- cubic BN(110)/monolayer ZrS2 interface: r2SCAN+rVV10 (remark: this method missed its lab check) out-of-plane ε∞ of the film 4.47
- P42/mnm MgF2(110) on graphene: r2SCAN+rVV10 (remark: this method missed its lab check) out-of-plane ε∞ of the film 1.96
- Pnma YF3(010) on Fm-3m TaC(100): r2SCAN+rVV10 (remark: this method missed its lab check) out-of-plane ε∞ of the film 2.59
- BiOCl(001)/monolayer MoS2 interface: r2SCAN+rVV10 (remark: this method missed its lab check) out-of-plane ε∞ of the film 4.76